Computed values

Formula, Space group, System, Theory, Remark, Result
ZrTi, -, "(100)-oriented slab, about 8 Å thick ({11-20} on the underlying hexagonal axes), with Nb for the outermost Ti", DFT-PBEsol, -, density of states N(E) averaged over approximately EF ± 0.2 eV 1.360 states/eV per atom
3C-silver, -, "(111)-oriented surface, 12.0 Å film", BLYP, -, density of states N(E) averaged over approximately EF ± 0.2 eV 0.298 states/eV per atom
orthorhombic Bi₂InTl, No. 51, -, revPBE, doubtful, density of states N(E) averaged over approximately EF ± 0.2 eV 0.422 states/eV per atom
trigonal NbTiC, No. 156, "(112̄0)-oriented surface, 6.2 Å film", DFT-PBE, -, density of states N(E) averaged over approximately EF ± 0.2 eV 0.878 states/eV per atom
Ni, Fm-3m, "(001) surface, 5.2 Å film", DFT (LDA), -, density of states N(E) averaged over approximately EF ± 0.2 eV 1.634 states/eV per atom; electron spin polarization in an energy window around EF -79.64 %; largest local magnetic moment (spin contribution) 0.758 μ_B
YZrPt2, Amm2, "(010) surface, 7.0 Å film", DFT-PBEsol, -, density of states N(E) averaged over approximately EF ± 0.2 eV 0.500 states/eV per atom
Pt3Au2Cu, -, "(100) film, about 9 Å thick (on the ordered crystal's own axes), with In for the outermost Au", DFT-PBEsol, doubtful, density of states N(E) averaged over approximately EF ± 0.2 eV 0.575 states/eV per atom
tetragonal IrRuO₄, No. 113, "(100)-oriented surface, 6.7 Å film", DFT-PBEsol, -, density of states N(E) averaged over approximately EF ± 0.2 eV 0.794 states/eV per atom
hexagonal MoZrN₂, No. 187, -, DFT-PBEsol, -, density of states N(E) averaged over approximately EF ± 0.2 eV 0.263 states/eV per atom; Hill shear modulus 180.1 GPa; Hill Young's modulus EH 450.5 GPa; single-crystal elastic constant C11 520.9 GPa; single-crystal elastic constant C12 174.9 GPa; single-crystal elastic constant C13 177.7 GPa
hexagonal MoTiCS, No. 187, -, DFT-PBE, -, density of states N(E) averaged over approximately EF ± 0.2 eV 0.464 states/eV per atom; Hill shear modulus 86.20 GPa; Hill Young's modulus EH 224.6 GPa; single-crystal elastic constant C11 308.6 GPa; single-crystal elastic constant C12 96.68 GPa; single-crystal elastic constant C13 145.6 GPa
tetragonal NiRhAs, No. 129, "(100)-oriented surface, 5.3 Å film", DFT (r2SCAN), doubtful, density of states N(E) averaged over approximately EF ± 0.2 eV 0.628 states/eV per atom
WMo2Si6, Immm, "(001) surface, 9.6 Å film", DFT-PBE, -, density of states N(E) averaged over approximately EF ± 0.2 eV 0.498 states/eV per atom
zinc-blende gallium bismuthide, -, "(110)-oriented surface, 6.8 Å film", WC, -, density of states N(E) averaged over approximately EF ± 0.2 eV 0.150 states/eV per atom
Hf2TiCN2, Imm2, "(010) surface, 6.8 Å film", DFT-PBE, -, density of states N(E) averaged over approximately EF ± 0.2 eV 0.304 states/eV per atom
tetragonal InYN₂, No. 123, "(110)-oriented surface, 7.1 Å film", DFT-PBE, -, density of states N(E) averaged over approximately EF ± 0.2 eV 0.072 states/eV per atom
monoclinic HfTeS₂, No. 11, "isolated sheet, 1 layer", DFT-PBE, doubtful, density of states N(E) averaged over approximately EF ± 0.2 eV 0.119 states/eV per atom
trigonal Co₂FeSi₆, No. 164, "(101̄0)-oriented surface, 13.0 Å film", DFT-PBE, doubtful, density of states N(E) averaged over approximately EF ± 0.2 eV 0.597 states/eV per atom
Th2Ga, I4/mcm, "(100) surface, 11.2 Å film", LDA (VWN), doubtful, density of states N(E) averaged over approximately EF ± 0.2 eV 1.312 states/eV per atom
C54 titanium disilicide, No. 70, -, WC, -, density of states N(E) averaged over approximately EF ± 0.2 eV 0.368 states/eV per atom
alpha-Bi2Pd, C2/m, "(010) surface, 6.4 Å film", DFT (r2SCAN), -, density of states N(E) averaged over approximately EF ± 0.2 eV 0.523 states/eV per atom
trigonal SnPdNiAu, No. 156, "(112̄0)-oriented surface, 6.0 Å film", DFT (r2SCAN), doubtful, density of states N(E) averaged over approximately EF ± 0.2 eV 0.680 states/eV per atom
nisbite (nickel diantimonide), -, "(001)-oriented surface, 9.7 Å film", DFT (LDA), -, density of states N(E) averaged over approximately EF ± 0.2 eV 0.514 states/eV per atom
trigonal Co₂NiGe₂, No. 156, "(112̄0)-oriented surface, 7.7 Å film", PW91, -, density of states N(E) averaged over approximately EF ± 0.2 eV 1.065 states/eV per atom
monoclinic VTa₂C₃, No. 15, "(010)-oriented surface, 13.9 Å film", DFT-PBEsol, -, density of states N(E) averaged over approximately EF ± 0.2 eV 0.420 states/eV per atom